tetragonal Cs₂AuH₅ in I4mm, tetragonal (-1% (001) biaxial strain) was studied in DFT (r2SCAN), where its conduction-band effective mass equals 0.75 m0.
trigonal FrRbNaSb in P3̄m1, trigonal was studied in DFT (PBEsol) (remark: doubtful: the gap is so narrow that the bands may be inverted), where its conduction-band effective mass equals 0.10 m0.
Within HLE17, monoclinic Ga₂Al₃AsSb₄ in Cm, monoclinic (uniaxially strained by -1% along [010]) is found to have a conduction-band effective mass of 0.06 m0.
tetragonal CaLa₂Nb₂O₉ in I4/mmm, tetragonal was studied in DFT (PBEsol), where its conduction-band effective mass equals 0.41 m0.
Within hybrid DFT (HSE06), monoclinic LuTaSe₄ in P2/c, monoclinic (+5.4% [001]/[010] shear strain) is found to have a conduction-band effective mass of 1.17 m0.
CaGe4O9 in C2 (+1% biaxial strain in the (010) plane) was studied in WC (remark: doubtful: the differences between the cells may be largely numerical noise or rounding), where its conduction-band effective mass equals 0.34 m0.
Within DFT (r2SCAN), CsIH6 in R-3m is found to have a conduction-band effective mass of 0.40 m0.
triclinic Mg₃ZnGa₂P₂N₈ in P1, triclinic was studied in AM05, where its conduction-band effective mass equals 0.32 m0.
Within DFT (r2SCAN), trigonal Cd₃Mg₃S₂Se₄ in P3m1, trigonal is found to have a conduction-band effective mass of 0.19 m0.
BeCd4S5 in I-4 was studied in GLLB-SC, where its conduction-band effective mass equals 0.21 m0.
monoclinic LiTlBr₂Cl₂ in Cm, monoclinic was studied in DFT (LDA), where its conduction-band effective mass equals 0.40 m0.
Within TASK, monoclinic C₂HgN₂Te₂ in C2/m, monoclinic is found to have a conduction-band effective mass of 0.59 m0.
Within rev-vdW-DF2, monoclinic LiCdI₃ in C2/m, monoclinic is found to have a conduction-band effective mass of 0.33 m0.
triclinic C₁₈H₁₈Cl₂N₂O₂ in P1̄, triclinic was studied in r2SCAN+D3(BJ) (remark: doubtful), where its conduction-band effective mass equals 3.65 m0.
monoclinic Cs₂HgPo₂ in C2/m, monoclinic was studied in AM05, where its conduction-band effective mass equals 0.25 m0.
Within SCAN+rVV10, monoclinic C₃BrN in P2₁/m, monoclinic is found to have a conduction-band effective mass of 1.07 m0.